| compound | space group | method | result |
|---|---|---|---|
| MoGeSi | I4mm | r²SCAN | ΔH$_f$ -0.2 eV/atom |
| Ca$_2$PdTiO$_6$ | C2/m | HSE06 | calculated smallest direct gap 2.92 eV |